Task: estimate the HSE06 ΔSCF result for an O atom (bonded to 1 Si at 1.62 Å and 1 Hf at 1.97 Å with an angle of 132°; 2.4 Å from the defect's centre; 1.5 Å into the amorphous SiO2 from the interface) at interstitial H (charge -1; 2.3 Å into the amorphous SiO2 from the interface) in a stack of amorphous HfO2 on amorphous SiO2 (remark: atoms' shifts narrowly missed their lab check; one small model of the interface; includes this model's interface dipole).
Answer: core-level O 1s binding-energy shift (relative to the mean line inside the amorphous HfO2 without the defect) -0.18 eV

Task: estimate the HSE06 ΔSCF on r²SCAN geometries result for an O atom (neighbours In at 2.16 Å (which has 5 O), In at 2.17 Å (6 O), In at 2.28 Å (4 O), In at 2.59 Å (5 O); 3.4 Å from the defect) at an O vacancy (charge 0; the missing O was bonded to 2 In and 2 Ga; nearest metals In at 2.1 Å, In at 2.1 Å, Ga at 2.1 Å, Ga at 2.4 Å and In at 3.5 Å) in amorphous multicomponent oxide with In, Ga and Zn cations in a mole ratio of 3:2:1 (remark: not checked against measurements; a learned potential made the glass).
Answer: core-level O 1s binding-energy shift (relative to its element's mean in the defect-free film) -1.30 eV

Task: estimate the LAK ΔSCF on r²SCAN geometries result for an O atom (of a hydroxyl; neighbours Zn at 2.04 Å (which has 4 O), Zn at 2.18 Å (4 O), In at 2.18 Å (6 O); H at 0.989 Å; 0.99 Å from the defect) at interstitial H (charge -1; as a hydroxyl; nearest metals In at 2.5 Å, Zn at 2.5 Å, In at 2.6 Å, In at 2.6 Å and Zn at 2.7 Å) in amorphous multicomponent oxide with In, Ga and Zn cations in a mole ratio of 2:1:1 (remark: a learned potential made the glass; metals trap two of the electrons, and in HSE06 such forms are almost never as stable as charge +1; without the cell's charged background, about 0.2 eV higher per unit of positive charge).
Answer: core-level O 1s binding-energy shift (relative to its element's mean in the defect-free film) 1.56 eV

Task: estimate the HSE06 ΔSCF on r²SCAN geometries result for an O atom (of a hydroxyl; neighbours In at 2.16 Å (which has 6 O), In at 2.17 Å (6 O), Zn at 2.25 Å (5 O); H at 0.981 Å; 0.98 Å from the defect) at interstitial H (charge -1; as a hydroxyl; nearest metals Zn at 2.2 Å, In at 2.5 Å, In at 2.7 Å, Ga at 3.3 Å and Ga at 3.3 Å) in amorphous multicomponent oxide with In, Ga and Zn cations in a mole ratio of 3:1:2 (remark: a learned potential made the glass; the structure isn't a minimum in HSE06; it may ionize in a larger cell; metals trap two of the electrons, and in HSE06 such forms are almost never as stable as charge +1; includes a lasting rearrangement of the glass; without the cell's charged background, about 0.2 eV higher per unit of positive charge).
Answer: core-level O 1s binding-energy shift (relative to its element's mean in the defect-free film) 1.67 eV